According to PBEsol on HSE06 geometries, Lu on Hf's site next to interstitial Cu in monoclinic HfO2 (P21/c) (charge -1, spin 1/2, about C1 symmetry, nucleus: Lu with 7 O at 2.20 to 2.31 Å and 1 Cu at 2.64 Å, part of the defect, 2.64 Å from the atom with the most spin) (remark: this charge is never the stable one; the isotropic part lacks core polarization) has a ¹⁷⁵Lu isotropic hyperfine parameter a of 0.23 MHz and an anisotropic ¹⁷⁵Lu hyperfine constant b (A∥ = a + 2b) of -0.30 MHz.